| crystal | case | functional | Cl off-site displacement Δr [angstrom] |
|---|---|---|---|
| AlSb | Cl dopant on a Sb site (Cl_Sb), neutral charge state, relaxed off-site Cl, interstitial-vacancy-like configuration | DFT (r2SCAN) | 1.14 |